Computed values

Crystal	System	Method	Ionization potential [eV]
CsHSe	(100)-oriented slab, around 10 Å in thickness, indices relative to the ordered structure's axes, outermost Cs exchanged for Rb	PBEsol+D3(BJ)	4.0